Simulation summary

The reaction O-Hf(OMe)3* + H2O → O-Hf(OH)(OMe)2* + MeOH (co-reactant's ligand exchange; following O-H* + Hf(OMe)4 → O-Hf(OMe)3* + MeOH; the grafted Hf is bonded to one O and one OH of the surface) on hydroxylated (101) surface of α-cristobalite SiO2, 4.9 OH nm⁻², all single silanols (1.63 nm² surface cell) was studied in r²SCAN+rVV10, where its H-O distance at the transition state (a bond that the reaction forms) equals 1.23 Å, its Hf-O distance at the transition state (a bond that the reaction forms) equals 2.22 Å, its O-H distance at the transition state (a bond that the reaction breaks) equals 1.20 Å, its Hf-O distance at the transition state (a bond that the reaction breaks) equals 2.24 Å and its lower bound on the transition state's imaginary frequency equals 693 cm-1.
Within r²SCAN+rVV10, the reaction OH* + PhPO3H2 → C6H6O3P* + H2O (PhPO3H2 = phenylphosphonic acid) on amorphous Al2O3 with 7.2 OH per nm² (1.11 nm² cell) (remark: one patch of a glass that a learned potential made; the slab has a lower form) is found to have a H-O distance at the transition state (a bond that the reaction forms) of 0.99 Å, a Al-O distance at the transition state (a bond that the reaction forms) of 2.43 Å, a O-H distance at the transition state (a bond that the reaction breaks) of 1.74 Å and a lower bound on the transition state's imaginary frequency of 156 cm-1.